Computed values

Within PBE0-D3(BJ)//ωB97X-D3(BJ), the gas-phase dissociative electron attachment e⁻ + CH2FCl → CH2F⁻ + Cl (remark: not checked against measurements) is found to have a thermodynamic threshold energy at 0 K of 3.55 eV.

Within r2SCAN+rVV10, the surface obtained by adsorbing 9.3 HF per nm² on the bare (111) face of bixbyite-structured Y2O3 (1.94 nm² cell) (remark: a rebuilt layer, which a real surface needn't reach; from a provisional projection) is found to have an average F–Y ICOHP of added F bonded to 3 Y of -2.52 eV and an ICOBI bond index of the F–Y bonds, averaged over added F with Y coordination number 3 of 0.26.

Within rev-vdW-DF2, Mo((CH3)3CNH2)(NH2) adsorbed on Mo/N-terminated β-Mo2N(001) is found to have a d_min(Mo_ads-Mo_surf) of 2.27 Å, a d_min(N–Mo), adsorbate N to surface Mo of 2.16 Å, a carbon–carbon bond length in the adsorbate of 1.53 Å, a maximum Mo-N bond length within the adsorbate of 2.23 Å and a C-N bond length of the adsorbed species of 1.50 Å.

Within DFT (r2SCAN), an In atom (bonded to 5 O; 3.81 Å from the defect) at an O vacancy (charge +2; the missing O was bonded to 2 In, 1 Ga and 1 Zn; nearest metals Zn at 2.1 Å, In at 2.4 Å, Ga at 2.5 Å, In at 2.7 Å and Zn at 3.3 Å) in amorphous mixed oxide of indium, gallium and zinc in the atomic proportions 3:1:1 (remark: not checked against measurements; a learned potential made the glass; includes a lasting rearrangement of the glass; without the cell's charged background, about 0.2 eV higher per unit of positive charge; with the core hole its sign may differ) is found to have an In 1s binding energy shift in the initial-state approximation, relative to the In mean in the pristine film of 0.01 eV and an initial-state In 1s core-level binding energy shift relative to the same atom in the defect-free structure of 0.04 eV.

a slab model of the tetragonal ZrO2 (101) surface (P42/nmc, free-standing, 2 cation layers) (indexed on a 3.6 × 3.6 × 5.2 Å cell, in-plane lattice relaxed, with areas as cut, bare) was studied in one-shot HSE06 on r2SCAN+rVV10 orbitals and geometries (remark: not checked against measurements), where its parent-crystal ΔE vs. bulk monoclinic (P21/c) equals 96.6 meV per cation.

the reactant complex of the gas-phase reaction Hf(N(CH3)2)3Cp + Si(NH2)4 → Hf(NHSi(NH2)3)(N(CH3)2)3 + CpH (singlet; second reactant: a molecular model of an amino group; surface modeled: silicon nitride) was studied in ωB97X-D3(BJ), where its entropy with respect to the infinitely separated reactants (298 K, 1 bar) equals -179.0 J/(mol K) and its Hirshfeld charge of the first reactant fragment equals 0.02 e.

the gas-phase reaction CH3CH2CCH → CH2CCH + CH3 was studied in r2SCAN+rVV10//PBE0-D3(BJ), where its 298 K enthalpy of reaction equals 285.2 kJ/mol.

Within B3LYP-D4/C-PCM, the SiF-Si + OH⁻ reaction in water (Si–Si cleavage, (111)-like corner of the H-capped Si10 cage) (3 further explicit waters, etchant at 1 mol/L, associative path) (remark: this method missed its lab check) is found to have a Gibbs energy change at 25 °C on going from the structure at the foot of the ωB97M-V barrier to the one at its top of 56.0 kJ/mol.

An O atom (bonded to 1 In and 2 Ga; 3.74 Å from the defect) at an O vacancy (charge +2; the missing O was bonded to 4 In; nearest metals In at 2.1 Å, In at 2.2 Å, In at 2.5 Å, In at 2.7 Å and Ga at 3.7 Å) in amorphous In-Ga oxide (In:Ga = 1:1) was studied in HSE06 on r2SCAN geometries (remark: such values missed their lab check; a learned potential made the glass), where its ¹⁷O quadrupole coupling constant (C_Q) equals 4.68 MHz.

Within r2SCAN-D4//rev-vdW-DF2, gaseous In2(C7H17N2O)2(Me)4 in the saturated vapor over solid In2(C7H17N2O)2(Me)4 (C7H17N2O has SMILES CN(C)CC([O-])CN(C)C) (molecular crystal, space group P-1, 1 formula unit per primitive cell, an ordered model of a disordered crystal) (remark: the same calculation in rev-vdW-DF2 missed its lab check on differences between like compounds; melting and decomposition are ignored; this method overstates metal-organics' vapor pressures, on average over tenfold; a very soft mode may overstate the entropy and pressure) is found to have a vapour-phase mole fraction at the temperature where the vapour pressure reaches 1 Torr of 1.

Within DD-r2SCAN, the As_i defect in diamond cubic Si (in its lowest form at each charge) is found to have an Ω_rel at q = 0 of 19.8 Å3, a (dE_f/dε_∥)_min over orientations, (001) biaxial strain, tension positive, q = 0 of -158 meV/%, a maximum dE_f/dε over defect orientations for biaxial tensile strain in the (001) plane, charge state 0 of -153 meV/%, a lowest slope of formation energy vs. tensile strain among defect orientations, uniaxial stress along [110], charge 0 of -164 meV/% and a strain sensitivity of the defect formation energy under [110] uniaxial tensile stress, signed maximum over orientations (q = 0) of 17 meV/%.

Within r2SCAN on r2SCAN+rVV10 geometries, an O atom (bonded to C, and to 2 Ir of the surface) of intact adsorbed HCHO on clean Ir(111) surface (coverage 0.98 per nm²) (remark: at best metastable, as a reacted form is lower) is found to have a Bader effective charge of oxygen in the ground state of -0.94 e, a final-state partial charge on O from Bader analysis, including the charge of the core hole of -0.68 e and an increase in the adsorbate's Bader electron population with the core hole (an overestimate of the charge transfer) of 0.77.

Within r2SCAN with semicore states, an O atom (bonded to 2 In and 1 Zn at 1.99 to 2.15 Å) in amorphous In-Zn oxide (In:Zn = 2:1) (defect-free, quenched sample 1) (remark: such values missed their lab check; a learned potential made the glass) is found to have a ¹⁷O quadrupole coupling constant (C_Q) of 5.35 MHz.

the 3-cation-layer α-Al2O3(01-12) slab (corundum, R-3c) in vacuum (indexed on a 4.8 × 4.8 × 13.0 Å cell, bare) was studied in r2SCAN+rVV10 (remark: this method missed its lab check), where its Δd_1,2/d_bulk (cation layers counted from the higher-vacuum-level face) equals -5.7 % and its Δd_2,3/d_bulk (cation layers counted from the higher-vacuum-level face) equals -9.3 %.

Within DFT (r2SCAN), an O atom (bonded to 3 Ga at 1.85 to 2.15 Å) in amorphous-phase Ga2O3 (defect-free, quenched sample 2) (remark: such values missed their lab check; a learned potential made the glass) is found to have a ¹⁷O quadrupole coupling constant (C_Q) of 6.47 MHz and an electric field gradient asymmetry parameter of 0.45.

A Zn atom (bonded to 3 O; to 4 O without the defect; 2.10 Å from the defect) at an O vacancy (charge 0; the missing O was bonded to 2 Ga and 1 Zn; nearest metals In at 2.1 Å, Zn at 2.1 Å, Ga at 2.2 Å, Ga at 2.9 Å and In at 3.2 Å) in amorphous-phase InGaZnO4 was studied in LAK on r2SCAN geometries (remark: such values missed their lab check; a learned potential made the glass), where its ⁶⁷Zn quadrupolar coupling constant C_Q equals 12.6 MHz.

Within r2SCAN+rVV10, CO2 adsorbed on bare W(110) (coverage 0.88 per nm², intact) (remark: this method missed its lab check; at best metastable, as a reacted form is lower in r2SCAN+rVV10) is found to have a binding energy to the surface (negative if bound) of -1.86 eV.

the vapor-phase ligand metathesis of TiI4 with Al(CH3)3 giving Ti(CH3)I3 and Al(CH3)2I was studied in ωB97M-V//ωB97X-D3(BJ) (remark: not checked against measurements; one step's saddle wasn't found in DFT), where its TS enthalpy at 298 K relative to separated reactants (singlet pathway, step 1 of 2) equals -1.5 kJ/mol.

An In atom (bonded to 5 O; 2.12 Å from the defect) at an O vacancy holding one H (charge +1; as H on metal; the missing O was bonded to 4 In; nearest metals In at 2.0 Å, In at 2.1 Å, In at 2.2 Å, In at 2.8 Å and In at 3.7 Å) in amorphous mixed oxide of indium, gallium and zinc in the atomic proportions 4:1:1 was studied in DFT (r2SCAN) (remark: such values missed their lab check, which had only other elements; a learned potential made the glass), where its ¹¹⁵In quadrupolar coupling constant C_Q equals -234 MHz and its electric field gradient asymmetry parameter equals 0.54.

hydrogen at the Σ13 (510)[001] symmetric tilt boundary of face-centered cubic Cu (one solute atom per 0.98 nm²) was studied in RPBE (remark: the same calculation in r2SCAN missed its lab check), where its E_seg,min (from a bulk Cu interstitial site, negative if bound) equals -0.23 eV.

Within r2SCAN+rVV10//rev-vdW-DF2, the reaction Rh(CH2CHCH2)3(g) + 18 H2O(g) → Rh(s) + 9 CO2(g) + 51/2 H2(g) (remark: this method missed its lab check, putting depositions too far uphill) is found to have an electronic contribution to the reaction energy of 9.43 eV, a free energy of reaction, ΔG_r, at 200 °C and a partial pressure of 1 bar for each gas of -2.89 eV, a free energy of reaction, ΔG_r, at 300 °C and a partial pressure of 1 bar for each gas of -4.53 eV and a free energy of reaction, ΔG_r, at 400 °C and a partial pressure of 1 bar for each gas of -6.24 eV.

Within scalar-relativistic r2SCAN, a free pair of neutral neon and zinc atoms (lowest electronic state found, spin-unrestricted) is found to have a twice the total spin projection (2S_z) at 0.45 Å of 0.00, a twice the total spin projection (2S_z) at 0.5 Å of 0.00, a twice the total spin projection (2S_z) at 0.6 Å of 2, a twice the total spin projection (2S_z) at 0.7 Å of 2, a twice the total spin projection (2S_z) at 0.8 Å of 2 and a twice the total spin projection (2S_z) at 0.9 Å of 0.00.

An In atom (neighbours O at 2.13, 2.14, 2.19, 2.19, 2.27 and 2.37 Å; nearest metal Zn at 2.87 Å; 4.28 Å from the defect) at an O vacancy (charge +1; the missing O was bonded to 1 In and 2 Zn; nearest metals Zn at 1.8 Å, In at 2.0 Å, Zn at 2.3 Å, Zn at 3.4 Å and Zn at 3.5 Å) in In-Zn-O in the amorphous phase (In:Zn at. ratio 1:1) was studied in DFT (r2SCAN) (remark: a learned potential made the glass; this form is never the stable one in HSE06), where its site-projected s spin magnetisation (PAW sphere) equals -0.001 electrons, its spin-up minus spin-down p occupancy of the atom's PAW sphere equals -0.002 electrons and its d spin density integrated over the atom's PAW sphere equals 0.000 electrons.

Within scalar-relativistic r2SCAN, a free pair of neutral chlorine and antimony atoms (lowest electronic state found) is found to have a HOMO energy at 0.6 Å of -3.08 eV, a HOMO energy at 0.7 Å of -3.57 eV, a HOMO energy at 0.8 Å of -3.61 eV, a HOMO energy at 0.9 Å of -3.68 eV, a HOMO energy at 1 Å of -3.77 eV and a HOMO energy at 1.1 Å of -3.83 eV.